Computed values

- amorphous SiO2 with 4.1 OH per nm², etch step (*O)2Si(OH)2 + H2O(g) + H2O(g) → (*O)Si(OH)3 + *OH + H2O(g) (H2O breaking the Si-O back bond, with a second H2O as the proton's relay; once the site has reacted with 1 H2O), at the Si that starts bonded to O at 1.62, O at 1.63, O at 1.63 and O at 1.64 Å, whose 1.63 Å bond breaks, 1.45 nm² cell: r²SCAN+rVV10 (remark: not checked against measurements; one patch of a glass that a learned potential made; one site of one small amorphous model; the surface is metastable, as it has a lower form) total binding energy of the two coadsorbed reactants relative to the free molecules and surface (negative if bound) -1.42 eV, ΣE(isolated products) − ΣE(isolated reactants) -0.44 eV, reaction energy from separated reactants to separated products at the most favorable site found -0.57 eV, reaction energy before product desorption (relative to isolated reactants) -1.03 eV, E_des of the gaseous product 0.58 eV